{"compound": "sodium vanadium oxide NaV4O10", "space_group": "P-1, triclinic", "method": "r2SCAN+U", "net magnetization [Bohr magnetons per atom]": 0.07}
{"compound": "Cs5N2I4", "space_group": "P2/m, monoclinic", "method": "r2SCAN+rVV10", "net magnetization [Bohr magnetons per atom]": 0.00}